## Ge(100)-(2×1) surface with one OH and one H per dimer (all OH on the same side of the dimer row), etch step (*Ge)2(*GeH)Ge(OH) + HF(g) + HF(g) → (*Ge)2GeF(OH) + *GeH2 + HF(g) (HF breaking the Ge-Ge dimer bond, with a second HF as the proton's relay), at the Ge initially bonded to O at 1.80 Å and to Ge at 2.44, 2.45 and 2.51 Å, breaking its 2.51 Å bond, 1.28 nm² cell
RPBE//r2SCAN+rVV10 results
remark: r2SCAN+rVV10 missed its lab check on barriers; the relay never takes the proton
activation barrier (from the adsorbed state): 1.67 eV
transition-state energy (relative to the separated reactants): 0.73 eV
reverse barrier (from an intermediate): 1.26 eV

## amorphous ZrO2 capacitor with TiN(001) electrodes and 5.2 excess O atoms per nm², N atom (bonded to 6 Ti at 2.12 to 2.27 Å; 2.9 Å from the defect's centre; 2.2 Å into the electrode from the electrode's outer plane) at O on N's site (in the electrode's outer plane) in a stack
LAK ΔSCF on r2SCAN geometries results
remark: atoms' shifts narrowly missed their lab check; one small model of the interface
core-level N 1s binding energy (from the Fermi level, calibrated to one measured line): 396.89 eV
core-level N 1s binding-energy shift (relative to the mean line inside the electrode without the defect): -0.34 eV

## the reaction H2* → 2 H* on Rh(111) precovered with 1.9 hfac per nm², 1.57 nm² cell, hfac: hexafluoroacetylacetonate
optB88-vdW//rev-vdW-DF2 results
remark: the same calculation in rev-vdW-DF2 missed its lab check on clean surfaces' barriers
activation barrier from the adsorbed reactant: 0.07 eV
reverse activation barrier from the separately adsorbed products: 0.48 eV
energy of the transition state relative to the gas-phase reactant: -0.30 eV

## amorphous HfO2 with 6.7 OH per nm², Ta atom (bonded to 5 N, and to O of the surface) of intact adsorbed Ta(NMe2)5, coverage 0.84 per nm²
r2SCAN ΔSCF on r2SCAN+rVV10 geometries results
remark: not checked against measurements; one small patch, and a learned potential made the glass; a bond of the surface opens; less sure for a transition metal in a compound
core-level Ta 4f7/2 binding-energy shift (relative to Ta bonded to 5 N in gaseous Ta(NMe2)5): 0.02 eV
initial-state part of the Ta 4f7/2 shift (relative to Ta bonded to 5 N in gaseous Ta(NMe2)5): 0.86 eV
final-state (screening) part of the Ta 4f7/2 shift (relative to Ta bonded to 5 N in gaseous Ta(NMe2)5): -0.84 eV